DFT results

rev-vdW-DF2 run on adlayer of atomic N on N-terminated ε-TaN(10-11), in-plane cell area 1.12 nm² (remark: not checked against measurements; the surface itself rearranges; at best metastable in rev-vdW-DF2; a forced packing, past saturation; may be far too high, as forms that rebuild the surface were set aside) finished: average formation energy per adsorbed species at 12.5 per square nanometre, relative to N2 in the gas phase = 0.96 eV
optB88-vdW//rev-vdW-DF2 run on SiH* on Rh(111), in-plane cell area 1.01 nm² (remark: lies above a mixture of thinner and denser layers in rev-vdW-DF2) finished: E_form per adsorbate (mean, 13.9 nm⁻², reference states SiH4(g), H2(g)) = -0.97 eV
rev-vdW-DF2 run on CN* on Mo(321), in-plane cell area 1.11 nm² (remark: the surface itself rearranges; a forced packing, past saturation) finished: average formation energy ΔE_form per adsorbed species at 11.7 adsorbates/nm², with gaseous CH4, NH3 and H2 as references = 1.41 eV, average formation energy ΔE_form per adsorbed species at 12.6 adsorbates/nm², with gaseous CH4, NH3 and H2 as references = 1.60 eV
RPBE//rev-vdW-DF2 run on adlayer of RuCp on Ru(10-15), in-plane cell area 1.69 nm² (remark: not checked against measurements) finished: mean energy of formation per adsorbate from Ru(s), CH4(g) and H2(g) at 0.6 per nm² = 5.29 eV, mean energy of formation per adsorbate from Ru(s), CH4(g) and H2(g) at 1.2 per nm² = 5.41 eV, mean energy of formation per adsorbate from Ru(s), CH4(g) and H2(g) at 1.8 per nm² = 5.52 eV, mean energy of formation per adsorbate from Ru(s), CH4(g) and H2(g) at 2.4 per nm² = 5.61 eV, mean energy of formation per adsorbate from Ru(s), CH4(g) and H2(g) at 3.0 per nm² = 6.08 eV, mean energy of formation per adsorbate from Ru(s), CH4(g) and H2(g) at 3.5 per nm² = 6.36 eV
r2SCAN+rVV10//rev-vdW-DF2 run on atomic Br adlayer on Si-terminated hexagonal MoSi2(10-11), in-plane cell area 1.07 nm² (remark: not checked against measurements) finished: average formation energy per adsorbed species at 0.9 per square nanometre, relative to Br2 in the gas phase = -2.12 eV, average formation energy per adsorbed species at 2.8 per square nanometre, relative to Br2 in the gas phase = -1.93 eV, average formation energy per adsorbed species at 3.7 per square nanometre, relative to Br2 in the gas phase = -1.89 eV
optB88-vdW//rev-vdW-DF2 run on an adlayer of NH on Sc/Si-terminated ScSi(010) (axes c < a < b), 1.16 nm² cell (remark: not checked against measurements; the surface itself rearranges; lies above a mixture of thinner and denser layers in rev-vdW-DF2) finished: E_form per adsorbate (mean, 5.2 nm⁻², reference states NH3(g), H2(g)) = -0.72 eV
rev-vdW-DF2 run on CH3C(ads) on IrAl(110), mixed Al–Ir termination, in-plane cell area 1.02 nm² (remark: not checked against measurements; at best metastable in rev-vdW-DF2; a forced packing, past saturation) finished: E_form per adsorbate (mean, 11.7 nm⁻², reference states CH4(g), H2(g)) = 3.14 eV
r2SCAN+rVV10//rev-vdW-DF2 run on an adlayer of CH3O on Al-terminated Al3Ti(110), 1.4 nm² cell (remark: not checked against measurements; the surface itself rearranges; may be far too high, as forms that rebuild the surface were set aside) finished: average formation energy ΔE_form per adsorbed species at 12.9 adsorbates/nm², with gaseous CH4, H2O and H2 as references = 0.12 eV
RPBE//rev-vdW-DF2 run on OH(ads) on CoAl(110), mixed Al–Co termination, in-plane cell area 0.91 nm² (remark: not checked against measurements; the surface itself rearranges) finished: E_form per adsorbate (mean, 17.6 nm⁻², reference states H2O(g), H2(g)) = -0.18 eV
rev-vdW-DF2 run on CH* adlayer on C49-TiSi2(021) (Si termination, a < c < b), in-plane cell area 1.36 nm² (remark: not checked against measurements; the surface itself rearranges) finished: E_form per adsorbate (mean, 9.6 nm⁻², reference states CH4(g), H2(g)) = 1.38 eV, E_form per adsorbate (mean, 11.1 nm⁻², reference states CH4(g), H2(g)) = 1.46 eV, E_form per adsorbate (mean, 11.8 nm⁻², reference states CH4(g), H2(g)) = 1.53 eV
r2SCAN+rVV10//rev-vdW-DF2 run on adlayer of iPr-amd on Ni/Si-terminated NiSi(111), 1.54 nm² cell, iPr-amd: N,N'-diisopropylacetamidinate (remark: not checked against measurements) finished: average formation energy ΔE_form per adsorbed species at 0.6 adsorbates/nm², with gaseous CH4, NH3 and H2 as references = 5.25 eV, average formation energy ΔE_form per adsorbed species at 1.3 adsorbates/nm², with gaseous CH4, NH3 and H2 as references = 5.50 eV, average formation energy ΔE_form per adsorbed species at 1.9 adsorbates/nm², with gaseous CH4, NH3 and H2 as references = 5.87 eV, average formation energy ΔE_form per adsorbed species at 2.6 adsorbates/nm², with gaseous CH4, NH3 and H2 as references = 6.63 eV
rev-vdW-DF2 run on an adlayer of atomic Al on Al/Ni-terminated NiAl(110), 0.94 nm² cell (remark: not checked against measurements; lies above a mixture of thinner and denser layers in rev-vdW-DF2) finished: mean formation energy per adsorbate at 4.3 per nm², against Al(s) = -0.07 eV, mean formation energy per adsorbate at 6.4 per nm², against Al(s) = -0.15 eV, mean formation energy per adsorbate at 8.5 per nm², against Al(s) = -0.22 eV, mean formation energy per adsorbate at 10.7 per nm², against Al(s) = -0.26 eV
optB88-vdW//rev-vdW-DF2 run on adlayer of WCp on Si-terminated tetragonal WSi2(112), in-plane cell area 1.66 nm² (remark: not checked against measurements; the surface itself rearranges; at best metastable in rev-vdW-DF2; a forced packing, past saturation) finished: mean energy of formation per adsorbate from W(s), CH4(g) and H2(g) at 5.4 per nm² = 6.71 eV
optB88-vdW//rev-vdW-DF2 run on CN* on Cu(111), in-plane cell area 0.9 nm² (remark: a forced packing, past saturation) finished: average formation energy ΔE_form per adsorbed species at 14.4 adsorbates/nm², with gaseous CH4, NH3 and H2 as references = 3.96 eV
optB88-vdW//rev-vdW-DF2 run on an adlayer of OH on Ir(111), 1.03 nm² cell (remark: a forced packing, past saturation) finished: E_form per adsorbate (mean, 16.5 nm⁻², reference states H2O(g), H2(g)) = 0.15 eV
RPBE//rev-vdW-DF2 run on NH2 on γ-phase TiAl(110) with Al termination, in-plane cell area 1.37 nm² (remark: not checked against measurements; at best metastable in rev-vdW-DF2; a forced packing, past saturation) finished: E_form per adsorbate (mean, 17.5 nm⁻², reference states NH3(g), H2(g)) = 0.56 eV
RPBE//rev-vdW-DF2 run on overlayer of CN on Si-terminated CoSi2(111), in-plane cell area 1.12 nm² (remark: not checked against measurements; at best metastable in rev-vdW-DF2) finished: average formation energy ΔE_form per adsorbed species at 9.9 adsorbates/nm², with gaseous CH4, NH3 and H2 as references = 3.30 eV
r2SCAN+rVV10//rev-vdW-DF2 run on overlayer of NH on Al-terminated Al3Ta(110), in-plane cell area 1.4 nm² (remark: not checked against measurements; the surface itself rearranges) finished: E_form per adsorbate (mean, 10.8 nm⁻², reference states NH3(g), H2(g)) = -0.69 eV, E_form per adsorbate (mean, 12.9 nm⁻², reference states NH3(g), H2(g)) = -0.63 eV, E_form per adsorbate (mean, 15.1 nm⁻², reference states NH3(g), H2(g)) = -0.58 eV
rev-vdW-DF2 run on atomic O adsorbed on Si-terminated PtSi(011) (axes b < a < c), in-plane cell area 1.58 nm² (remark: not checked against measurements) finished: average formation energy per adsorbed species at 0.6 per square nanometre, relative to O2 in the gas phase = -2.68 eV
r2SCAN+rVV10//rev-vdW-DF2 run on I adlayer on the W(110) surface, in-plane cell area 1.14 nm² finished: average formation energy per adsorbed species at 6.1 per square nanometre, relative to I2 in the gas phase = -2.53 eV, average formation energy per adsorbed species at 7.0 per square nanometre, relative to I2 in the gas phase = -2.41 eV, average formation energy per adsorbed species at 7.9 per square nanometre, relative to I2 in the gas phase = -2.17 eV
r2SCAN+rVV10//rev-vdW-DF2 run on an adlayer of OH on Si-terminated IrSi(011) (axes b < a < c), 1.57 nm² cell (remark: not checked against measurements; the surface itself rearranges; lies above a mixture of thinner and denser layers in rev-vdW-DF2; the thin slab's top layer has slid) finished: E_form per adsorbate (mean, 15.3 nm⁻², reference states H2O(g), H2(g)) = -0.59 eV
optB88-vdW//rev-vdW-DF2 run on (110) facet of CsCl-type RuSi, Ru/Si-terminated, with adsorbed CH3C, in-plane cell area 0.97 nm² (remark: not checked against measurements) finished: E_form per adsorbate (mean, 1.0 nm⁻², reference states CH4(g), H2(g)) = 1.91 eV, E_form per adsorbate (mean, 2.1 nm⁻², reference states CH4(g), H2(g)) = 1.85 eV, E_form per adsorbate (mean, 3.1 nm⁻², reference states CH4(g), H2(g)) = 1.91 eV, E_form per adsorbate (mean, 6.2 nm⁻², reference states CH4(g), H2(g)) = 1.96 eV, E_form per adsorbate (mean, 7.2 nm⁻², reference states CH4(g), H2(g)) = 2.00 eV, E_form per adsorbate (mean, 8.2 nm⁻², reference states CH4(g), H2(g)) = 2.13 eV
rev-vdW-DF2 run on an adlayer of CH3C on Si-terminated HfSi(210) (axes b < c < a), 1.07 nm² cell (remark: not checked against measurements) finished: E_form per adsorbate (mean, 0.9 nm⁻², reference states CH4(g), H2(g)) = 1.65 eV, E_form per adsorbate (mean, 1.9 nm⁻², reference states CH4(g), H2(g)) = 1.61 eV, E_form per adsorbate (mean, 3.7 nm⁻², reference states CH4(g), H2(g)) = 1.62 eV, E_form per adsorbate (mean, 5.6 nm⁻², reference states CH4(g), H2(g)) = 1.81 eV, E_form per adsorbate (mean, 6.5 nm⁻², reference states CH4(g), H2(g)) = 1.89 eV, E_form per adsorbate (mean, 7.5 nm⁻², reference states CH4(g), H2(g)) = 1.98 eV
rev-vdW-DF2 run on SiH3* on Pt(111), in-plane cell area 1.29 nm² finished: E_form per adsorbate (mean, 0.8 nm⁻², reference states SiH4(g), H2(g)) = -1.25 eV, E_form per adsorbate (mean, 1.6 nm⁻², reference states SiH4(g), H2(g)) = -1.26 eV, E_form per adsorbate (mean, 2.3 nm⁻², reference states SiH4(g), H2(g)) = -1.27 eV, E_form per adsorbate (mean, 3.1 nm⁻², reference states SiH4(g), H2(g)) = -1.28 eV
optB88-vdW//rev-vdW-DF2 run on an adlayer of CH3O on Al-terminated θ-CuAl2(001), 1.46 nm² cell (remark: not checked against measurements; lies above a mixture of thinner and denser layers in rev-vdW-DF2) finished: average formation energy ΔE_form per adsorbed species at 4.1 adsorbates/nm², with gaseous CH4, H2O and H2 as references = -0.49 eV, average formation energy ΔE_form per adsorbed species at 6.8 adsorbates/nm², with gaseous CH4, H2O and H2 as references = -0.52 eV
optB88-vdW//rev-vdW-DF2 run on CN* on Ni(111), in-plane cell area 0.85 nm² (remark: not checked against measurements; the surface itself rearranges; at best metastable in rev-vdW-DF2) finished: average formation energy ΔE_form per adsorbed species at 10.6 adsorbates/nm², with gaseous CH4, NH3 and H2 as references = 2.79 eV
r2SCAN+rVV10//rev-vdW-DF2 run on an adlayer of Cp on N/Ti-terminated TiN(100), 1.07 nm² cell (remark: not checked against measurements) finished: E_form per adsorbate (mean, 0.9 nm⁻², reference states CH4(g), H2(g)) = 5.31 eV, E_form per adsorbate (mean, 1.9 nm⁻², reference states CH4(g), H2(g)) = 5.29 eV, E_form per adsorbate (mean, 2.8 nm⁻², reference states CH4(g), H2(g)) = 5.27 eV, E_form per adsorbate (mean, 3.7 nm⁻², reference states CH4(g), H2(g)) = 5.66 eV
r2SCAN+rVV10//rev-vdW-DF2 run on atomic Cl adlayer on Si-terminated NbSi2(10-12), in-plane cell area 1.53 nm² (remark: not checked against measurements; the surface itself rearranges) finished: average formation energy per adsorbed species at 6.5 per square nanometre, relative to Cl2 in the gas phase = -2.36 eV, average formation energy per adsorbed species at 7.8 per square nanometre, relative to Cl2 in the gas phase = -2.20 eV, average formation energy per adsorbed species at 9.1 per square nanometre, relative to Cl2 in the gas phase = -2.10 eV, average formation energy per adsorbed species at 11.1 per square nanometre, relative to Cl2 in the gas phase = -1.92 eV
RPBE//rev-vdW-DF2 run on NH(ads) layer on ZrSi2(021) (Si-term., c < a < b), in-plane cell area 0.92 nm² (remark: not checked against measurements; the surface itself rearranges; may be far too high, as forms that rebuild the surface were set aside) finished: E_form per adsorbate (mean, 15.3 nm⁻², reference states NH3(g), H2(g)) = 0.13 eV, E_form per adsorbate (mean, 16.4 nm⁻², reference states NH3(g), H2(g)) = 0.22 eV
RPBE//rev-vdW-DF2 run on overlayer of OH on Al-terminated RuAl(100), in-plane cell area 1.07 nm² (remark: not checked against measurements) finished: E_form per adsorbate (mean, 0.9 nm⁻², reference states H2O(g), H2(g)) = -1.06 eV, E_form per adsorbate (mean, 3.7 nm⁻², reference states H2O(g), H2(g)) = -1.19 eV, E_form per adsorbate (mean, 5.6 nm⁻², reference states H2O(g), H2(g)) = -1.19 eV, E_form per adsorbate (mean, 7.4 nm⁻², reference states H2O(g), H2(g)) = -1.07 eV, E_form per adsorbate (mean, 14.9 nm⁻², reference states H2O(g), H2(g)) = -0.68 eV